First-principles data

formula, space group, functional, remark, hole mass (harmonic mean over directions) [m_e]
InB3N4, "P-43m, No. 215", DFT-PBEsol, doubtful, 1.042